| formula | space group | functional | ⟨d⟩ from the In site to its 10 NNs [Å] |
|---|---|---|---|
| InAlSb2 | Cm | GGA-PBEsol | 3.285 |